Computed values

α-cristobalite SiO2(101) with 4.9 single silanols per nm², reaction O-SiMe3* + [AlMe2(OiPr)]2 → O-Al2Me3(OiPr)2* + SiMe4 (inhibitor's displacement; following O-H* + SiMe3(NMe2) → O-SiMe3* + HNMe2; the grafted Si is bonded to one O of the surface), 1.63 nm² cell | r2SCAN+rVV10 | Bader charge of the reacting Si atom at the transition state 2.92 e | Bader charge of the reacting Al atom at the transition state 2.47 e | Bader charge of the reacting C atom at the transition state -0.89 e